DFT results

1. OH-terminated amorphous SiO2 (4.1 OH nm⁻²), reaction O-H* + SiH3(NiPr2) → O-SiH2(NiPr2)* + H2 (first ligand exchange), 1.45 nm² supercell: transition-state theory on HSE06-D3(BJ)//r2SCAN+rVV10 (remark: r2SCAN+rVV10 missed its lab check on barriers; one patch of a glass that a learned potential made) log10 of the rate constant of crossing the barrier in s⁻¹ (from the adsorbed state, 100 °C) -8.7, log10 of the rate constant of crossing the barrier in s⁻¹ (from the adsorbed state, 200 °C) -4.2, log10 of the rate constant of crossing the barrier in s⁻¹ (from the adsorbed state, 300 °C) -1.3, log10 of the rate constant of crossing the barrier in s⁻¹ (from the adsorbed state, 400 °C) 0.8